Simulation summary

1. TiSi3O8 (P-6m2), P-6m2 order with 50% unlike pairs: MACE-MPA-0+D3(BJ) (machine-learned potential) energy relative to the P3m1 order with 50% unlike pairs 0.645 meV/atom